DFT results

- GaTa$_{5}$Ge$_{2}$ (I4/mcm, tetragonal): r2SCAN electron occupation of the 4s subshell per germanium atom 1.2, germanium 4s band centre (filled states only, Fermi level at zero) -10.15 eV, electron occupation of the 4p subshell per germanium atom 2.9, germanium 4p band centre (filled states only, Fermi level at zero) -4.33 eV
- Na$_{3}$H$_{5}$Se$_{4}$O$_{16}$ (P-1, triclinic): r2SCAN E$_{g}$ (r2SCAN, no SOC) 4.55 eV
- GaInZn$_{2}$O$_{5}$ (P6$_{3}$/mmc, hexagonal): r2SCAN distance to the convex hull 16 meV atom⁻¹, cohesive energy per atom 4.31 eV/atom, mass density 6.22 g/cm³
- YTb$_{2}$Na$_{3}$Te$_{6}$ (C2/m, monoclinic): r²SCAN+rVV10 shifted to the HSE06 gap (remark: 4f levels left out) calculated absorption threshold measured from the band-gap energy 1.08 eV, lowest photon energy with direct absorption coefficient α$_{dir}$ ≥ 10 μm⁻¹ 2.94 eV, α$_{direct}$ at λ = 589 nm 0.00 per μm, theoretical maximum power conversion efficiency of a 0.5 μm thick solar cell from direct absorption 3.6 %